Computed values

Cu adatom on Ru(10-10)
functional: DFT (PBEsol)
distance to the closest Ru atom at the energetically most favorable site: 2.51 Å
height above the topmost atom of the clean surface at the most stable adsorption site: 1.43 Å
QTAIM (Bader) charge at the minimum-energy site: 0.06 e
adatom local spin magnetic moment, magnitude, by Hirshfeld analysis at the energetically most favorable site: 0.00 Bohr magnetons